crystal  functional  result
the Σ3 (110) twist grain boundary in rock-salt ZrN  DFT (r2SCAN)  nearest-neighbor N-N distance (shortest) 3.01 Å; smallest distance between an nitrogen atom and any zirconium atom 2.13 Å; nearest-neighbor Zr-Zr distance (shortest) 3.10 Å
(32$\bar{5}$1) twin–matrix interface in TaN (structure type WC)  DFT (r2SCAN)  nearest-neighbor N-N distance (shortest) 2.59 Å; smallest distance between an nitrogen atom and any tantalum atom 2.00 Å; nearest-neighbor Ta-Ta distance (shortest) 2.71 Å
the Σ21 (4-21)[11-2] symmetric tilt grain boundary in rock-salt TiN  DFT (r2SCAN)  nearest-neighbor N-N distance (shortest) 2.73 Å; smallest distance between an nitrogen atom and any titanium atom 1.96 Å; nearest-neighbor Ti-Ti distance (shortest) 2.81 Å